Simulation summary

## Sr2Ag2Al (Fdd2, no. 43)
DFT-PBEsol results
formation energy: -0.3 eV per atom

## dihafnium silicide (001) surface (I4/mcm, no. 140)
DFT (LDA) results
surface energy: 2.6 J/m²

## Be2PbSiP4 (001) surface (I-4, no. 82)
band alignment in G0W0 (on r2SCAN's bands) results
remark: about 0.4 eV more on a face of like energy
ionisation energy by G0W0: 4.84 eV
electron affinity by G0W0 at the most stable face: 4.04 eV

## Y8Sc23VO48 (P2)
DFT-r2SCAN results
remark: the magnetic order is undecided
largest atomic moment: 1.53 μB
magnetisation: 0.02 T
lead of parallel spins over the best other order: 0.0 meV per magnetic atom

## AgMgGaTe3 (C222, no. 21)
DFT-HSE06 results
theoretical least direct gap: 1.30 eV

## RbK3(TeO3)2 (P-3, no. 147)
r2SCAN+rVV10 results
density: 3.83 g/cm³
cohesive energy: 3.80 eV/atom

## Nd3FeO6 (Cmc21, no. 36)
HSE06, on the structure from r2SCAN results
electronic permittivity: 4.02

## Ag3AsSe4 (I-42m, no. 121)
the study of doping limits (r2SCAN, against HSE06's band edges) results
n-type doping limit below the conduction-band bottom: -0.128 eV
p-type doping limit above the valence-band top: 0.13 eV

## Co5Al3 (110) surface (Cmmm, no. 65)
DFT-r2SCAN results
work function: 4.5 eV

## Ta2W3Mo4 (P-3m1, no. 164)
DFT-r2SCAN results
mean surface energy of the equilibrium shape: 3.28 J/m²
share of the equilibrium shape on its main form of face: 33 %
flatness of the equilibrium shape: 1
elongation of the equilibrium shape: 1.04
sphericity of the equilibrium shape: 0.96
formation energy of a 5 nm particle: 0.345 eV per atom

## Ni3Sb (Pm-3m, no. 221)
DFT-r2SCAN results
density: 9.82 g/cm³
energy above competing phases: 40 meV/atom
cohesive energy: 4.21 eV/atom
states at Fermi level: 0.83 per eV per atom

## Ta2WRu (211) surface (Fm-3m, no. 225)
DFT-r2SCAN results
surface energy: 3.3 J/m²

## Mg3Ag4Ga (01-15) surface (R-3m, no. 166)
DFT-r2SCAN results
work function: 4.0 eV

## ScWN3 (110) surface (C2/c, no. 15)
DFT-r2SCAN results
surface energy: 1.2 J/m²

## HfZr2N (Cmc21, no. 36)
DFT-r2SCAN results
bulk modulus: 139 GPa

## Sc8FeCu2 (C2/m, no. 12)
r2SCAN+rVV10 results
formation energy: -0.1 eV per atom